First-principles data

SrMg4Ge3 in P4/mmm was studied in SevenNet-0 (machine-learned potential), where its bulk modulus equals 47 GPa.